{"formula": "Cu", "sg": "Fm-3m, #225", "case": "Zn_Cu + N_i defect complex, 108-site supercell, pair separation 1.99 Å, 4 common host neighbors, N coordinated by 5 Cu", "xc": "RPBE on rescaled r2SCAN geometries", "remark": "not checked against measurements", "binding energy (positive for attraction) [eV]": -0.065}